{"formula": "gas-phase dissociative electron attachment e⁻ + SnMe3(SiMe3) → SnMe2(SiMe3)⁻ + CH3", "xc": "ωB97M-V//ωB97X-D3(BJ)", "remark": "not checked against measurements", "thermodynamic energy threshold E_thr at 0 K [eV]": 1.26}
{"formula": "dissociative ionization of gaseous ScI by electron impact to form Sc⁺ + I + 2 e⁻", "xc": "r²SCAN-D4//ωB97X-D3(BJ)", "remark": "not checked against measurements; includes a large, rough spin-orbit shift; a ground state's spin is unsure; an electronic state is unsure", "thermodynamic energy threshold E_thr at 0 K [eV]": 9.68}
{"formula": "the gas-phase dissociative electron attachment e⁻ + CF3CH2CH3 → CF3CH2⁻ + CH3", "case": "parent molecule: 1,1,1-trifluoropropane", "xc": "B2GP-PLYP-D3(BJ)//ωB97X-D3(BJ)", "remark": "not checked against measurements", "thermodynamic energy threshold E_thr at 0 K [eV]": 2.50}
{"formula": "the gas-phase ion-pair formation e⁻ + SnF4(PH3) → SnF4⁻ + PH3⁺ + e⁻", "xc": "r²SCAN-D4//ωB97X-D3(BJ)", "remark": "not checked against measurements", "thermodynamic energy threshold E_thr at 0 K [eV]": 7.76}
{"formula": "the gas-phase ion-pair formation e⁻ + Ru(OH)3 → Ru(OH)2⁺ + OH⁻ + e⁻", "xc": "CCSD(T)//ωB97X-D3(BJ)", "remark": "not checked against measurements; a ground state's spin is unsure", "thermodynamic energy threshold E_thr at 0 K [eV]": 9.98}
{"formula": "gas-phase ion-pair formation e⁻ + BEt2 → BEt⁺ (rearranged) + C2H5⁻ + e⁻", "xc": "PBE0-D3(BJ)//ωB97X-D3(BJ)", "remark": "not checked against measurements", "thermodynamic energy threshold E_thr at 0 K [eV]": 11.85}
{"formula": "gas-phase dissociative electron attachment e⁻ + SiMe3(OH) → SiMe2(OH)⁻ + CH3", "xc": "PBE0-D3(BJ)//ωB97X-D3(BJ)", "remark": "not checked against measurements", "thermodynamic energy threshold E_thr at 0 K [eV]": 3.04}
{"formula": "the gas-phase dissociative electron attachment e⁻ + SiCl3(NHtBu) → SiCl2(NHtBu)⁻ + Cl", "xc": "PBE0-D3(BJ)//ωB97X-D3(BJ)", "remark": "not checked against measurements", "thermodynamic energy threshold E_thr at 0 K [eV]": 2.55}
{"formula": "the gas-phase dissociative electron attachment e⁻ + Ta(NEt)Cl3 → Ta(NEt)Cl2⁻ + Cl", "xc": "PBE0-D3(BJ)//ωB97X-D3(BJ)", "remark": "not checked against measurements", "thermodynamic energy threshold E_thr at 0 K [eV]": 3.58}
{"formula": "the gas-phase dissociative ionization e⁻ + WF2Cl3 → WF2Cl2 + Cl⁺ + 2 e⁻", "xc": "ωB97M-V//ωB97X-D3(BJ)", "remark": "not checked against measurements", "thermodynamic energy threshold E_thr at 0 K [eV]": 16.26}
{"formula": "the gas-phase dissociative ionization e⁻ + Si(NMe2)(OMe)3 → Si(NMe2)(OMe)2 + OCH3⁺ (rearranged) + 2 e⁻", "xc": "B2GP-PLYP-D3(BJ)//ωB97X-D3(BJ)", "remark": "not checked against measurements", "thermodynamic energy threshold E_thr at 0 K [eV]": 12.42}
{"formula": "polar dissociation of an isolated ReS2 molecule to ReS⁺ and S⁻ by electron impact", "xc": "r²SCAN-D4//ωB97X-D3(BJ)", "remark": "not checked against measurements", "thermodynamic energy threshold E_thr at 0 K [eV]": 11.21}
{"formula": "electron-attachment-induced cleavage of vapor-phase CH3CHF into neutral C2H3F and the atomic hydrogen anion", "case": "parent molecule: 1-fluoroethyl radical", "xc": "PBE0-D3(BJ)//ωB97X-D3(BJ)", "remark": "not checked against measurements", "thermodynamic energy threshold E_thr at 0 K [eV]": 1.07}
{"formula": "gas-phase dissociative electron attachment e⁻ + BMe2I → BMe2⁻ + I", "xc": "PBE0-D3(BJ)//ωB97X-D3(BJ)", "remark": "not checked against measurements", "thermodynamic energy threshold E_thr at 0 K [eV]": 3.80}
{"formula": "gas-phase ion-pair formation e⁻ + AlMe2(PH3) → AlMe2⁻ + PH3⁺ + e⁻", "xc": "r²SCAN-D4//ωB97X-D3(BJ)", "remark": "not checked against measurements", "thermodynamic energy threshold E_thr at 0 K [eV]": 9.47}
{"formula": "the gas-phase ion-pair formation e⁻ + CClBr3 → CClBr2⁺ + Br⁻ + e⁻", "xc": "CCSD(T)//ωB97X-D3(BJ)", "remark": "not checked against measurements", "thermodynamic energy threshold E_thr at 0 K [eV]": 6.90}
{"formula": "gas-phase reaction e + GaH2(OH2) → GaH(OH2) + H⁺ + 2e", "xc": "ωB97M-V//ωB97X-D3(BJ)", "remark": "not checked against measurements", "thermodynamic energy threshold E_thr at 0 K [eV]": 15.19}
{"formula": "gas-phase dipolar dissociation e⁻ + Mo(CO)2(NH3) → Mo(CO)2⁻ + NH3⁺ + e⁻", "xc": "r²SCAN-D4//ωB97X-D3(BJ)", "remark": "not checked against measurements; a ground state's spin is unsure", "thermodynamic energy threshold E_thr at 0 K [eV]": 9.76}
{"formula": "gas-phase dissociative ionization e⁻ + AlMe2(NH3) → AlMe(NH3) + CH3⁺ + 2 e⁻", "xc": "r²SCAN-D4//ωB97X-D3(BJ)", "remark": "not checked against measurements", "thermodynamic energy threshold E_thr at 0 K [eV]": 12.55}
{"formula": "fragmentation of gaseous HfF(OH)3 into HfF(OH)2 and OH⁻ upon electron capture", "xc": "ωB97M-V//ωB97X-D3(BJ)", "remark": "not checked against measurements", "thermodynamic energy threshold E_thr at 0 K [eV]": 4.01}
{"formula": "electron-attachment-induced cleavage of vapor-phase SnH(SiH3) into neutral Sn(SiH3) and the atomic hydrogen anion", "xc": "PBE0-D3(BJ)//ωB97X-D3(BJ)", "remark": "not checked against measurements", "thermodynamic energy threshold E_thr at 0 K [eV]": 1.88}
{"formula": "gas-phase dissociative electron attachment e⁻ + TiCpF2 → TiF2 + Cp⁻", "xc": "B2GP-PLYP-D3(BJ)//ωB97X-D3(BJ)", "remark": "not checked against measurements", "thermodynamic energy threshold E_thr at 0 K [eV]": 2.37}
{"formula": "gas-phase reaction e + HOBr → OH + Br⁺ + 2e", "xc": "B2GP-PLYP-D3(BJ)//ωB97X-D3(BJ)", "remark": "not checked against measurements", "thermodynamic energy threshold E_thr at 0 K [eV]": 13.64}
{"formula": "gas-phase dissociative ionization e⁻ + InMe(O2CH) → InMe + O2CH⁺ (rearranged) + 2 e⁻", "xc": "PBE0-D3(BJ)//ωB97X-D3(BJ)", "remark": "not checked against measurements", "thermodynamic energy threshold E_thr at 0 K [eV]": 10.55}
{"formula": "gas-phase dissociative ionization e⁻ + HfBr(NMe2)3 → Hf(NMe2)3 + Br⁺ + 2 e⁻", "xc": "ωB97M-V//ωB97X-D3(BJ)", "remark": "not checked against measurements", "thermodynamic energy threshold E_thr at 0 K [eV]": 16.72}
{"formula": "gas-phase dissociative attachment (e + Sc(NCO)3 → NCO + Sc(NCO)2⁻)", "xc": "B2GP-PLYP-D3(BJ)//ωB97X-D3(BJ)", "remark": "not checked against measurements", "thermodynamic energy threshold E_thr at 0 K [eV]": 3.82}
{"formula": "the gas-phase dissociative electron attachment e⁻ + SnEt2Cl2 → SnEt2Cl⁻ + Cl", "xc": "PBE0-D3(BJ)//ωB97X-D3(BJ)", "remark": "not checked against measurements", "thermodynamic energy threshold E_thr at 0 K [eV]": 1.84}
{"formula": "gas-phase C2H4⁺ formation via e⁻ + InH3(C2H4) → InH3 + C2H4⁺ + 2e⁻", "xc": "ωB97M-V//ωB97X-D3(BJ)", "remark": "not checked against measurements", "thermodynamic energy threshold E_thr at 0 K [eV]": 10.56}
{"formula": "the gas-phase dissociative electron attachment e⁻ + Ru(CO)3(OH2) → Ru(CO)3⁻ + H2O", "xc": "B2GP-PLYP-D3(BJ)//ωB97X-D3(BJ)", "remark": "not checked against measurements", "thermodynamic energy threshold E_thr at 0 K [eV]": -0.96}
{"formula": "electron-attachment-induced cleavage of vapor-phase ZrClBr2 into neutral ZrBr2 and the atomic chlorine anion", "xc": "B2GP-PLYP-D3(BJ)//ωB97X-D3(BJ)", "remark": "not checked against measurements", "thermodynamic energy threshold E_thr at 0 K [eV]": 1.75}
{"formula": "gas-phase ion-pair formation e⁻ + c-C4H3F5 → C4H3F4⁺ (SMILES F[C]1CC(F)C1(F)F) + F⁻ + e⁻", "case": "parent molecule: 1,1,2,2,3-pentafluorocyclobutane", "xc": "ωB97M-V//ωB97X-D3(BJ)", "remark": "not checked against measurements", "thermodynamic energy threshold E_thr at 0 K [eV]": 10.25}
{"formula": "dissociative electron ionisation of an isolated CClBr2I molecule into CBr2I⁺, atomic chlorine and 2 outgoing electrons", "xc": "r²SCAN-D4//ωB97X-D3(BJ)", "thermodynamic energy threshold E_thr at 0 K [eV]": 10.34}